Computed values

BaMnO3 (R-3m, #166)
functional: r2SCAN
largest atomic magnetic moment: 2.45 Bohr magnetons
magnetisation μ0M: 0.00 T
energy of the lowest non-ferromagnetic order relative to the ferromagnetic state: -81.6 meV per magnetic atom
experiment: BaMnO3 (hexagonal, P63/mmc): ordered moment 3 μB (for Mn, 1.8 K)

MgMn3Te4 (Pmma)
functional: r²SCAN+rVV10
largest atomic magnetic moment: 4.39 Bohr magnetons
magnetisation μ0M: 0.00 T
energy of the lowest non-ferromagnetic order relative to the ferromagnetic state: -130 meV per magnetic atom

Rb2FeO4 (Pnma, #62)
functional: r2SCAN
largest atomic magnetic moment: 1.28 Bohr magnetons
magnetisation μ0M: 0.00 T
energy of the lowest non-ferromagnetic order relative to the ferromagnetic state: -1 meV per magnetic atom

CrCl (Cmcm, #63)
functional: r²SCAN+U+rVV10
largest atomic magnetic moment: 3.98 Bohr magnetons
magnetisation μ0M: 0.00 T
energy of the lowest non-ferromagnetic order relative to the ferromagnetic state: -120 meV per magnetic atom

KCrV2O7 (P2/c)
functional: r²SCAN+U
remark: the magnetic order is undecided
largest atomic magnetic moment: 2.38 Bohr magnetons
magnetisation μ0M: 0.26 T
energy of the lowest non-ferromagnetic order relative to the ferromagnetic state: 0.0 meV per magnetic atom

AcMnO3 (Imma, #74)
functional: r²SCAN+U
largest atomic magnetic moment: 3.54 Bohr magnetons
magnetisation μ0M: 0.74 T
abs((N_↑ − N_↓)/(N_↑ + N_↓)) at EF: 100 %
energy of the lowest non-ferromagnetic order relative to the ferromagnetic state: 118 meV per magnetic atom

V2CoB2H (P4/mbm, #127)
functional: r2SCAN
largest atomic magnetic moment: 0.60 Bohr magnetons
magnetisation μ0M: 0.41 T
abs((N_↑ − N_↓)/(N_↑ + N_↓)) at EF: 21 %
energy of the lowest non-ferromagnetic order relative to the ferromagnetic state: 24 meV per magnetic atom

Cs2CuO3 (C2/c, #15)
functional: r2SCAN
largest atomic magnetic moment: 0.93 Bohr magnetons
magnetisation μ0M: 0.24 T

NbSI (F-43m)
functional: r²SCAN+rVV10
remark: the magnetic order is undecided
largest atomic magnetic moment: 0.39 Bohr magnetons
magnetisation μ0M: 0.08 T
energy of the lowest non-ferromagnetic order relative to the ferromagnetic state: 0.0 meV per magnetic atom

BiMnO3 (Cc)
functional: r²SCAN+U
largest atomic magnetic moment: 3.45 Bohr magnetons
magnetisation μ0M: 0.75 T
abs((N_↑ − N_↓)/(N_↑ + N_↓)) at EF: 100 %
energy of the lowest non-ferromagnetic order relative to the ferromagnetic state: 20 meV per magnetic atom
experiment: BiMnO3 (monoclinic perovskite, C2): ordered moment 3.2 μB (for Mn, 20 K, neutron powder diffraction); BiMnO3 (phase not stated): saturation moment per atom 0.72 μB (bulk, low temperature, per perovskite unit cell)

U2ScRh5B2 (P4/mbm, #127)
functional: r2SCAN
largest atomic magnetic moment: 2.05 Bohr magnetons
magnetisation μ0M: 0.37 T
abs((N_↑ − N_↓)/(N_↑ + N_↓)) at EF: 66 %
energy of the lowest non-ferromagnetic order relative to the ferromagnetic state: 4 meV per magnetic atom

HfFe4Sb (F-43m, #216)
functional: r2SCAN
largest atomic magnetic moment: 2.64 Bohr magnetons
magnetisation μ0M: 1.21 T
abs((N_↑ − N_↓)/(N_↑ + N_↓)) at EF: 85 %
energy of the lowest non-ferromagnetic order relative to the ferromagnetic state: 108 meV per magnetic atom

Sr3Co2N3 (I4/mmm, #139)
functional: r2SCAN
largest atomic magnetic moment: 1.70 Bohr magnetons
magnetisation μ0M: 0.00 T
abs((N_↑ − N_↓)/(N_↑ + N_↓)) at EF: 0.0 %
energy of the lowest non-ferromagnetic order relative to the ferromagnetic state: -200.6 meV per magnetic atom

Li2WTcO6 (R3)
functional: r²SCAN+U
largest atomic magnetic moment: 1.57 Bohr magnetons
magnetisation μ0M: 0.00 T
energy of the lowest non-ferromagnetic order relative to the ferromagnetic state: -55 meV per magnetic atom

HfFeSi (P-62m, #189)
functional: r2SCAN
largest atomic magnetic moment: 2.08 Bohr magnetons
magnetisation μ0M: 0.00 T
abs((N_↑ − N_↓)/(N_↑ + N_↓)) at EF: 0.0 %
energy of the lowest non-ferromagnetic order relative to the ferromagnetic state: -119 meV per magnetic atom

Fe3Al2Si3O12 (Ia-3d)
functional: r²SCAN+U
remark: the magnetic order is undecided
largest atomic magnetic moment: 3.56 Bohr magnetons
magnetisation μ0M: 0.00 T
energy of the lowest non-ferromagnetic order relative to the ferromagnetic state: -2 meV per magnetic atom

CsFe2O3Cl (P6322)
functional: PBE
largest atomic magnetic moment: 3.05 Bohr magnetons
magnetisation μ0M: 0.00 T
energy of the lowest non-ferromagnetic order relative to the ferromagnetic state: -646 meV per magnetic atom

TlMn3O6 (Cm, #8)
functional: r²SCAN+rVV10
largest atomic magnetic moment: 3.16 Bohr magnetons
magnetisation μ0M: 0.00 T
energy of the lowest non-ferromagnetic order relative to the ferromagnetic state: -43 meV per magnetic atom

VPSe3 (C2/m)
functional: r2SCAN
largest atomic magnetic moment: 2.36 Bohr magnetons
magnetisation μ0M: 0.00 T
energy of the lowest non-ferromagnetic order relative to the ferromagnetic state: -188 meV per magnetic atom

EuPt3In (R-3m, #166)
functional: PBE
largest atomic magnetic moment: 6.53 Bohr magnetons
magnetisation μ0M: 0.00 T
abs((N_↑ − N_↓)/(N_↑ + N_↓)) at EF: 0.0 %
energy of the lowest non-ferromagnetic order relative to the ferromagnetic state: -1 meV per magnetic atom

La2Fe13Si4 (R3m)
functional: PBE
largest atomic magnetic moment: 2.21 Bohr magnetons
magnetisation μ0M: 1.09 T
abs((N_↑ − N_↓)/(N_↑ + N_↓)) at EF: 14 %
energy of the lowest non-ferromagnetic order relative to the ferromagnetic state: 47 meV per magnetic atom

Rb2KUF6 (P21/c, #14)
functional: r2SCAN
remark: the magnetic order is undecided
largest atomic magnetic moment: 2.47 Bohr magnetons
magnetisation μ0M: 0.17 T

CsAgRu2O6 (P-31m)
functional: r²SCAN+rVV10
largest atomic magnetic moment: 1.39 Bohr magnetons
magnetisation μ0M: 0.00 T
energy of the lowest non-ferromagnetic order relative to the ferromagnetic state: -126.2 meV per magnetic atom

Ba3Tc3As2O12 (P31m, #157)
functional: r2SCAN
largest atomic magnetic moment: 1.51 Bohr magnetons
magnetisation μ0M: 0.00 T
energy of the lowest non-ferromagnetic order relative to the ferromagnetic state: -227 meV per magnetic atom